At the r2SCAN meta-GGA level, Ru at the Rh/TaN coincidence phase boundary, (111) plane of Rh against the Ta-terminated (0001) plane of WC-type TaN (most favorable segregation site, 1 solute per 1.00 nm², supercell with 16:13 surface cells, rotation angle 13.9°, in-plane strains in TaN of 1.5% and 1.5%) (remark: an idealized interface, with no sites tried inside the TaN) shows a distance between the ruthenium solute and its closest rhodium neighbor of 2.64 Å, a Bader charge of the Ru solute of 0.22 e, a Hirshfeld spin moment of the Ru solute of 0.00 Bohr magnetons and a Voronoi volume of the Ru solute of 13.7 Å^3.